Simulation summary

aqueous cleavage of the B-O bond of [B(OH)F2-OSiH3]⁻ (a cluster model of borosilicate glass) by water (helped by H3PO4), 3 extra explicit H2O, [etchant] = 1 M, dissociative mechanism / B3LYP-D4/C-PCM (remark: this method missed its lab check) / Gibbs free energy rise ΔG (25 °C, between the two barrier-defining points of ωB97M-V): 60.4 kJ/mol
Si–O bond cleavage in SiH(OH)2–OSiH3 (HSQ cluster model) by HF2⁻ in aqueous solution, with 3 extra explicit water molecules and 1 M etchant, via an associative route / B3LYP-D4/C-PCM (remark: this method missed its lab check) / Gibbs free energy rise ΔG (25 °C, between the two barrier-defining points of ωB97M-V): 48.5 kJ/mol
aqueous oxidation of the Si-Si bond of Si(OSiH3)3-SiH3 (a cluster model of silicon under its native oxide) by H2O2, etchant conc. 1 M, single-step oxidation, 3 added explicit H₂O / B3LYP-D4/C-PCM (remark: this method missed its lab check) / Gibbs free energy rise ΔG (25 °C, between the two barrier-defining points of ωB97M-V): 103.7 kJ/mol
aqueous cleavage of the Si-H bond of Si(SiH3)(NH2)(OH)-H (a cluster model of silicon with nitrogen) by OH⁻, with 3 extra explicit water molecules and 1 M etchant, via an associative route / B3LYP-D4/C-PCM (remark: this method missed its lab check) / Gibbs free energy rise ΔG (25 °C, between the two barrier-defining points of ωB97M-V): 55.8 kJ/mol
aqueous-phase Al–O bond scission in the Al2O3 cluster model Al(OH)2(H2O)-OAl(OH)2(H2O) by CH3COOH, 1 M etchant, 3 more waters treated explicitly, bond from the metal to the incoming group forms first / B3LYP-D4/C-PCM (remark: this method missed its lab check; the metal has fewer neighbors than in many solids, so may react far more easily than its film; the metal may hold too few waters; ωB97M-V's barriers on metals are below measured ones; forms with a further bridge, which can be much lower, were left out) / Gibbs free energy rise ΔG (25 °C, between the two barrier-defining points of ωB97M-V): 47.1 kJ/mol
aqueous oxidation of the Si-H bond of Si(SiH3)(PH2)(OH)-H (a cluster model of silicon with phosphorus) by HO2⁻, multistep oxidation in 1 M etchant with 3 extra explicit solvent waters / B3LYP-D4/C-PCM (remark: this method missed its lab check) / Gibbs free energy rise ΔG (25 °C, between the two barrier-defining points of ωB97M-V): 54.9 kJ/mol
acidic hydrolysis of Si(OH)3-F with H3O⁺ in aqueous solution (Si–F bond scission), with 3 extra explicit water molecules and 1 M etchant, via an associative route / B3LYP-D4/C-PCM (remark: this method missed its lab check; probably too high, as the hydronium must stay beside the bond) / Gibbs free energy rise ΔG (25 °C, between the two barrier-defining points of ωB97M-V): 94.2 kJ/mol
H2SO4-induced splitting of Al(OH)2(H2O)-OAl(OH)2(H2O) (Al2O3 model cluster) at its Al–O bond under aqueous conditions, with 3 extra waters treated explicitly, 1 mol L⁻¹ preassembled etchant, metal first coordinates the incoming group / B3LYP-D4/C-PCM (remark: this method missed its lab check; the metal has fewer neighbors than in many solids, so may react far more easily than its film; the metal may hold too few waters; ωB97M-V's barriers on metals are below measured ones; forms with a further bridge, which can be much lower, were left out) / Gibbs free energy rise ΔG (25 °C, between the two barrier-defining points of ωB97M-V): 63.2 kJ/mol